Computed values

[r2SCAN+rVV10] clean (0001) surface of ruthenium, Ni atom (bonded to 4 C, and to 3 Ru of the surface) of intact adsorbed NiCp2, areal coverage of 0.99 per square nanometer (remark: partly dissociated, with a bond stretched by over 18%): shortest Ni–C bond length = 1.96 Å, longest Ni-C bond distance = 2.27 Å, shortest adsorbate–surface Ni–Ru distance = 2.35 Å, d_max(Ni–Ru_surf) = 2.68 Å, perpendicular height above the outermost heavy atom of the adsorbate-free substrate = 1.8 Å